Computed values

transition-state theory on r2SCAN+rVV10 (no better than guessing on published processes) gives the initial uptake of (cyclopentadienyl)tris(dimethylamido)hafnium after the inhibitor benzotriazole (100 Pa; a layer with a one-molecule gap in each cell wherever it stays) on bare W(110) vs. a-SiO₂ (4.1 OH/nm²) (precursor partial pressure 10 Pa) (remark: this method missed its lab check on sticking probabilities; first steps on ideal surfaces, not a film's selectivity; one patch of a glass that a learned potential made; the slab has a lower form; this approach missed its lab check on selectivity; uptake on SiO2 is rough; uptake on W(110) may be too high) a log10 of the uptake rate ratio of W(110) to SiO₂ at 150 °C of 0.0, a log10 of the uptake rate ratio of W(110) to SiO₂ at 250 °C of 1.4 and a log10 of the uptake rate ratio of W(110) to SiO₂ at 350 °C of 2.3.